DFT results

Task: estimate the r2SCAN+rVV10 result for YSi2(10-10) (P6/mmm) on top of CuAlTe2(110) (I-42d).
Answer: shortest nearest-neighbour distance across the interface 2.32 angstrom and interface dipole -0.212 eV

Q: What does r2SCAN+rVV10 give for AlTi4N3(0001) (P63/mmc) on top of ZnSe(111)A (F-43m)?
A: The shortest nearest-neighbour distance across the interface is 2.52 angstrom and the interface dipole is 1.39 eV.

Q: What does r2SCAN+rVV10 give for Nb(110) (Im-3m) on top of Na2O(110) (Fm-3m), fit 3?
A: The shortest nearest-neighbour distance across the interface is 2.04 angstrom and the interface dipole is 3.37 eV.

Q: What does r2SCAN+rVV10 give for P63/mmc Mg(0001) on Pm-3m CsCl(110)?
A: The shortest nearest-neighbour distance across the interface is 2.58 angstrom.